We ran ωB97M-V//ωB97X-D3(BJ) on gaseous RhMe(CO)3 (name: tricarbonyl(methyl)rhodium) and found that its Rh 4d character of the orbital vacated on vertical ionization is 77 %, its Rh 5s character of the orbital vacated on vertical ionization is 13 %, its C 2p character of the orbital vacated on vertical ionization is 8 % and its r_rms of the orbital vacated on vertical ionisation is 1.2 angstrom.

When gaseous RhH3 (name: rhodium trihydride) is calculated with ωB97M-V//ωB97X-D3(BJ), the Rh 4d character of the orbital vacated on vertical ionization is 100 % and the r_rms of the orbital vacated on vertical ionisation is 1.0 angstrom.

We ran ωB97M-V//ωB97X-D3(BJ) on gaseous Rh(OMe)3 (name: trimethoxorhodium) and found that its Rh 4d character of the orbital vacated on vertical ionization is 72 %, its O 2p character of the orbital vacated on vertical ionization is 11 %, its Rh 5s character of the orbital vacated on vertical ionization is 11 % and its r_rms of the orbital vacated on vertical ionisation is 1.4 angstrom.

When gaseous Rh(acac)(C2H4)2 (name: (acetylacetonato)bis(ethylene)rhodium) is calculated with ωB97M-V//ωB97X-D3(BJ), the Rh 4d character of the orbital vacated on vertical ionization is 86 %, the O 2p character of the orbital vacated on vertical ionization is 5 %, the Rh 5s character of the orbital vacated on vertical ionization is 4 % and the r_rms of the orbital vacated on vertical ionisation is 1.2 angstrom.

When gaseous Rh(allyl)(CO)2 (name: (allyl)dicarbonylrhodium) is calculated with ωB97M-V//ωB97X-D3(BJ), the Rh 4d character of the orbital vacated on vertical ionization is 83 %, the Rh 5s character of the orbital vacated on vertical ionization is 10 %, the C 2p character of the orbital vacated on vertical ionization is 5 % and the r_rms of the orbital vacated on vertical ionisation is 1.2 angstrom.

When gaseous RhH(OAc)2 (name: bis(acetato)hydridorhodium) is calculated with ωB97M-V//ωB97X-D3(BJ), the Rh 4d character of the orbital vacated on vertical ionization is 78 %, the O 2p character of the orbital vacated on vertical ionization is 21 % and the r_rms of the orbital vacated on vertical ionisation is 1.3 angstrom.

When gaseous RhF(OH) (name: fluoro(hydroxo)rhodium) is calculated with ωB97M-V//ωB97X-D3(BJ), the Rh 4d character of the orbital vacated on vertical ionization is 52 %, the Rh 5s character of the orbital vacated on vertical ionization is 25 %, the O 2p character of the orbital vacated on vertical ionization is 10 %, the F 2p character of the orbital vacated on vertical ionization is 9 %, the ionized-orbital character not attributable to occupied free-atom shells (vertical ionization) is 4 % and the r_rms of the orbital vacated on vertical ionisation is 1.4 angstrom.

We ran ωB97M-V//ωB97X-D3(BJ) on gaseous Rh(CO)2(NO) (name: dicarbonyl(nitrosyl)rhodium) and found that its Rh 4d character of the orbital vacated on vertical ionization is 81 %, its Rh 5s character of the orbital vacated on vertical ionization is 14 % and its r_rms of the orbital vacated on vertical ionisation is 1.2 angstrom.